crystal	space group	case	method	remark	result
monoclinic TlSbP2Se6	No. 4	H at an interstitial site, at the chemical potential limit most favorable to the defect	r2SCAN+rVV10 with HSE06 band edges	further charges may be stable	ΔHf (EF = E_VBM + Eg/2) 1.31 eV
Si	-	Au at a substitutional site adjacent to Sn at a substitutional site	HSE06 hybrid DFT	-	pair binding energy (energy cost of separating the pair) for Fermi energy at the valence band edge 0.41 eV; pair binding energy (energy cost of separating the pair) for Fermi energy at mid-gap 0.25 eV; pair binding energy (energy cost of separating the pair) for Fermi energy at the conduction band edge 0.19 eV; pair binding energy (energy cost of separating the pair) for neutral pair from neutral constituents 0.25 eV
rhombohedral Al2(CN2)3	No. 167	Al-on-N antisite	r2SCAN with HSE06 band edges	further charges may be stable	PL band width W(300 K) for hole capture by the +3 state 0.79 eV
stannite Cu2CdGeTe4	-	neutral Cu vacancy, copper-rich environment	r2SCAN+rVV10	-	defect formation energy 0.12 eV
tetragonal Ga2TeS2	No. 109	H at an interstitial site, at the chemical potential limit most favorable to the defect	r2SCAN+rVV10 with HSE06 band edges	-	ΔHf (EF = E_VBM + Eg/2) 1.79 eV
monoclinic ZrO2	-	migration of the Cl_O–V_O pair, q=+1	RPA+ on HSE06's orbitals	At the highest saddle the closed shell isn't the lowest electronic state; this method missed its lab check	diffusion barrier in the (1 0 0) plane 2.62 eV
I-Cu2WS4	-	S vacancy	r2SCAN+rVV10 with HSE06 band edges	-	0–0 transition energy for electron capture starting from charge state +1 1.93 eV; Franck–Condon shift for electron capture at charge +1 0.30 eV; avg. phonon energy (e⁻ capture at q = +1) 13 meV; lower limit on the Huang–Rhys factor for electron capture by a center of charge +1 23.7; classical electron capture barrier for charge state +1 2.21 eV; emission maximum assuming radiative electron capture by a center of charge +1 1.63 eV
tetragonal Ag2CoBr4	No. 121	-	r2SCAN+U+rVV10	-	exfoliation energy per unit area 17.0 meV Å⁻²; exfoliation energy 115 meV/atom; ionisation energy of the monolayer 6.66 eV; monolayer EA 4.00 eV